Calculated properties

- decomposition of surface-bound CH<sub>3</sub>C(C)CHC(CH<sub>3</sub>)CH<sub>2</sub>O to surface-bound CH<sub>3</sub>C(C)CHC(CH<sub>3</sub>)CHO and hydrogen adatom on Ru(10-11): rev-vdW-DF2 C-H separation at the saddle point for the dissociating bond 1.52 Å, modulus of the imaginary harmonic frequency of the transition structure on a rigid slab 820 cm⁻¹, transition-state net Bader charge of the adsorbate -1.17 e, change in forward activation energy on including zero-point energy -0.16 eV